Computed values

SnS (Cmc2_1, No. 36) was studied in r2SCAN+rVV10, where its calculated Kane energy at the minimum direct band gap equals 1.99 eV.

Na2MgSi (P63/mmc) was studied in DFT (r2SCAN), where its calculated Kane energy at the minimum direct band gap equals 4.26 eV and its calculated energy of the absorption threshold above the fundamental gap equals 0.51 eV.

Within r2SCAN+rVV10, Sn3S2Cl2 (R-3m, No. 166) is found to have a calculated Kane energy at the minimum direct band gap of 0.34 eV and a calculated energy of the absorption threshold above the fundamental gap of 0.49 eV.

Within r2SCAN+rVV10, Ca2CuPBr2 (P6_3/mmc, No. 194) is found to have a calculated Kane energy at the minimum direct band gap of 4.89 eV.

Within DFT (r2SCAN), RbMg2As2H (I4mm, No. 107) is found to have a calculated Kane energy at the minimum direct band gap of 0.45 eV and a calculated energy of the absorption threshold above the fundamental gap of 0.60 eV.

Within DFT (r2SCAN), K2NbO3(OH) (Cm, No. 8) (gap: HSE06, wavelength: 589, thickness: 500) is found to have a calculated Kane energy at the minimum direct band gap of 0.55 eV.

Within r2SCAN+rVV10, Tl3SbTe3 (P1) (gap: HSE06, wavelength: 589, thickness: 500) is found to have a calculated Kane energy at the minimum direct band gap of 0.62 eV.

Within DFT (r2SCAN), K2Te3 (C2/c, No. 15) (gap: HSE06, wavelength: 589, thickness: 500) is found to have a calculated Kane energy at the minimum direct band gap of 0.00 eV.

KSb(PO4)2 (R-3, No. 148) was studied in DFT (r2SCAN), where its calculated Kane energy at the minimum direct band gap equals 0.06 eV.

Within DFT (r2SCAN), Cs2S2O7 (C2, No. 5) is found to have a calculated Kane energy at the minimum direct band gap of 0.00 eV.

Hg8Sb3O4F15 (P-1, No. 2) was studied in DFT (r2SCAN), where its calculated Kane energy at the minimum direct band gap equals 0.21 eV.

K2NaCu3As2 (R3m, No. 160) (gap: HSE06, wavelength: 589, thickness: 500) was studied in DFT (r2SCAN), where its calculated Kane energy at the minimum direct band gap equals 2.80 eV.

Within r2SCAN+rVV10, α-CdP2 is found to have a calculated Kane energy at the minimum direct band gap of 0.07 eV.

Rb2OTe (P321, No. 150) was studied in DFT (r2SCAN), where its calculated Kane energy at the minimum direct band gap equals 0.37 eV.

Na2SnP2 (Cmc21) was studied in r2SCAN+rVV10, where its calculated Kane energy at the minimum direct band gap equals 0.00 eV and its calculated energy of the absorption threshold above the fundamental gap equals 0.42 eV.

Within DFT (r2SCAN), RbBr2F (P4/mmm, No. 123) is found to have a calculated Kane energy at the minimum direct band gap of 0.04 eV.

Within r2SCAN+rVV10, KHgScS3 (P2_1/m, No. 11) (gap: HSE06, wavelength: 589, thickness: 500) is found to have a calculated Kane energy at the minimum direct band gap of 0.00 eV.

NaNbTe2 (P6_3/mmc, No. 194) (gap: HSE06, wavelength: 1064, thickness: 500) was studied in r2SCAN+rVV10, where its calculated Kane energy at the minimum direct band gap equals 1.83 eV.

Within DFT (r2SCAN), Na3Nb3O6(BO3)2 (P-62m, No. 189) is found to have a calculated Kane energy at the minimum direct band gap of 0.22 eV.

Within r2SCAN+rVV10, Janus SnSeS is found to have a calculated Kane energy at the minimum direct band gap of 0.33 eV and a calculated energy of the absorption threshold above the fundamental gap of 0.56 eV.

Within r2SCAN+rVV10, NaPa3O8 (C2/m, No. 12) (gap: HSE06, wavelength: 589, thickness: 500) is found to have a calculated Kane energy at the minimum direct band gap of 0.09 eV.

Within r2SCAN+rVV10, IrSi3As3 (Cm) (gap: HSE06, wavelength: 589, thickness: 500) is found to have a calculated Kane energy at the minimum direct band gap of 0.74 eV.

WS2 (R-3m, No. 166) was studied in r2SCAN+D4, where its calculated Kane energy at the minimum direct band gap equals 4.03 eV and its calculated energy of the absorption threshold above the fundamental gap equals 0.60 eV.

alpha-SnO (P4/nmm, No. 129) was studied in DFT (r2SCAN), where its calculated Kane energy at the minimum direct band gap equals 5.27 eV and its calculated energy of the absorption threshold above the fundamental gap equals 1.88 eV.

NaGeNS (Pmn2_1, No. 31) was studied in r2SCAN+rVV10, where its calculated Kane energy at the minimum direct band gap equals 0.48 eV.

KGa3 (I-4m2, No. 119) (gap: HSE06, wavelength: 1550, thickness: 500) was studied in DFT (r2SCAN), where its calculated Kane energy at the minimum direct band gap equals 0.28 eV.

Within r2SCAN+rVV10, Rb2PtAs2 (Cmcm) is found to have a calculated Kane energy at the minimum direct band gap of 0.00 eV and a calculated energy of the absorption threshold above the fundamental gap of 0.73 eV.

Within DFT (r2SCAN), MgSn2WO6 (R3, No. 146) is found to have a calculated Kane energy at the minimum direct band gap of 0.05 eV.

Within r2SCAN+rVV10, Al2WO6 (P312, No. 149) is found to have a calculated Kane energy at the minimum direct band gap of 0.49 eV.

WSb2O6 (Pc, No. 7) (gap: HSE06, wavelength: 1310, thickness: 500) was studied in DFT (r2SCAN), where its calculated Kane energy at the minimum direct band gap equals 0.01 eV.

Within DFT (r2SCAN), NaLaSn2S4 (I-4m2, No. 119) (gap: own, wavelength: 589, thickness: 500) is found to have a calculated Kane energy at the minimum direct band gap of 0.00 eV.

MgTi5As2O16 (Cmmm, No. 65) was studied in DFT (r2SCAN), where its calculated Kane energy at the minimum direct band gap equals 0.00 eV.